Computed values

the reaction RuCl2(CO)2* → RuCl2(CO)* + CO* on Ru(0001) precovered with 4.9 I per nm² (1.02 nm² cell) was studied in RPBE//rev-vdW-DF2 (remark: the barrier may be too low, as DFT didn't follow the whole path; it binds differently on the clean surface), where its energy of the transition state less that on the clean surface, both relative to the gas equals 2.84 eV.